Crystal & Symmetry & Case & Theory & Remark & Result \\
\hline
amorphous gallium zinc oxide with an atomic Ga:Zn ratio of 5:1 & - & O atom (bonded to 3 Ga; 2.74 Å from the defect) at an O vacancy holding two H (charge +2; as one H on metal and a hydroxyl; the missing O was bonded to 3 Ga; nearest metals Ga at 1.8 Å, Ga at 1.8 Å, Ga at 2.5 Å, Ga at 3.3 Å and Ga at 3.4 Å) & HSE06 on r2SCAN geometries & such values missed their lab check; a learned potential made the glass & C_Q (e²qQ/h) of ¹⁷O 5.19 MHz \\
Nb at the (21-31) twin boundary in hcp Ru & - & one solute atom per 0.93 nm² & r2SCAN & this method missed its lab check & E$_{seg}$ at the most favorable segregation site, relative to a substitutional site in bulk Ru (negative if bound) -0.71 eV \\
antipolar orthorhombic (Pbca) HfO2 with Sr on 3.12% of the cation sites and W on 3.12% of the cation sites & - & stress-free, one quasi-random Hf30SrWO64 cell & r2SCAN & not checked against measurements & short lattice constant of the pseudocubic cell 5.020 Å; second-longest pseudocubic lattice parameter 5.078 Å; max(a$_{pc}$, b$_{pc}$, c$_{pc}$) 5.237 Å \\
V_N near the SiO$_{2}$/GaN interface on the polar faces of GaN & - & 0.7-Å depth in GaN relative to interface 2, (000-1) (N-polar) GaN face adjoining SiO$_{2}$, bonded to 3 Ga plus 1 Si atoms & HSE06 & one site in one model; the defect moves or rebonds away from this site & net spin magnetic moment in charge state +1 0.00 μ_B; shortest interatomic distance across the vacant site, Si-Ga, for charge state q = +1 3.01 Å \\
polar orthorhombic hafnium dioxide & #29 & H$_\text{i}$–Zr$_\text{Hf}$, charge -1, C1 symmetry, local vibrational mode: the highest of 3 & r2SCAN & - & H→D isotope shift of the defect's harmonic vibrational frequency -448.4 cm^-1; harmonic H/D frequency ratio with the defect's H replaced by D 1.400 \\
gaseous Cu(OH)(iPr-amd) & - & name: (N,N'-diisopropylacetamidinato)(hydroxo)copper & PBE0-D3(BJ)//ωB97X-D3(BJ) & not checked against measurements; the double hybrid and the other functionals disagree & vertical electron affinity EA_v 0.82 eV; adiabatic electron affinity (rearranged anion) 2.09 eV \\
reaction MoH2Cp2* + O* → MoH2(cyclo[CCHCHCHCH])(Cp)* + OH* on Mo(321) precovered with 10.8 O per nm² & - & 1.67 nm² surface supercell & RPBE//rev-vdW-DF2 & the barrier may be far too high, as the path may not begin at the reactant's lowest pose; the clean surface's cell may differ in width; it binds differently on the clean surface & E$_{TS}$(covered) − E$_{TS}$(clean), both relative to the gas phase 4.23 eV \\
B3 aluminum arsenide & - & H$_\text{i}$–O$_\text{As}$, charge +2, Cs symmetry, local vibrational mode: the 2nd highest of 7, a bend or wag of H across its bond to O & r2SCAN & - & proportion of the vibrational mode's kinetic energy localised on the hydrogen of the defect 0.94; proportion of the vibrational mode's kinetic energy localised on the oxygen of the defect 0.05; angle between ⟨110⟩ and the displacement of the defect H atom 0 ° \\
amorphous In-Ga-Zn-O (In:Ga:Zn = 2:1:2) & - & O atom (of a hydroxyl; neighbours Zn at 2.00 Å (which has 4 O), Zn at 2.05 Å (4 O), Zn at 2.06 Å (4 O); H at 0.980 Å; 0.98 Å from the defect) at interstitial H (charge -1; as a hydroxyl; nearest metals Zn at 2.3 Å, Zn at 2.4 Å, In at 2.4 Å, Zn at 2.5 Å and Ga at 3.3 Å) & r2SCAN & such values missed their lab check; a learned potential made the glass; it may ionize in a larger cell; metals trap two of the electrons, and in HSE06 such forms are almost never as stable as charge +1 & C_Q (e²qQ/h) of ¹⁷O -5.30 MHz; asymmetry parameter η of the electric field gradient tensor 0.29 \\
rutile titania & - & Co$_\text{Ti}$, charge 0, spin 1/2, about C1 symmetry, nucleus: O with 1 Co at 1.85 Å and 2 Ti at 1.96 to 2.06 Å, 1.85 Å from the atom with the most spin & DD-PBE0 on HSE06 geometries & a lower, rearranged state exists & ¹⁷O hyperfine coupling (A$_{xx}$ + A$_{yy}$ + A$_{zz}$)/3 -2.73 MHz; ¹⁷O dipolar hyperfine coupling T (A∥ = a$_{iso}$ + 2T) -16.2 MHz; e²qQ/h for ¹⁷O -5.58 MHz; net spin within the atom's Voronoi cell 0.066 electrons \\
amorphous Ga-Zn oxide (Ga:Zn = 1:1) & - & O atom (bonded to 3 Ga; 3.21 Å from the defect) at interstitial H (charge +1; as a hydroxyl; nearest metals Zn at 2.5 Å, Ga at 2.5 Å, Ga at 2.5 Å, Ga at 2.6 Å and Zn at 2.8 Å) & LAK on r2SCAN geometries & such values missed their lab check; a learned potential made the glass; includes a lasting rearrangement of the glass & C_Q (e²qQ/h) of ¹⁷O 5.40 MHz \\
MFM capacitor at 0 V (ferroelectric: Pca21 Hf$_{0.5}$Zr$_{0.5}$O$_{2}$ (111), both electrodes: Rh (111)) & - & 6 cation planes thick, ordered alloy, fcc Rh strained to fit the film, abrupt single-domain model, polarization counted from cubic fluorite, with 1 O removed for each outermost cation at its top interface & RPBE on r2SCAN+rVV10 geometries & not checked against measurements & change in mean electron barrier of both interfaces on polarization reversal (P$_{up}$ − P$_{down}$) -0.22 eV; [E(P↑) − E(P↓)]/A 0.29 J m-2 \\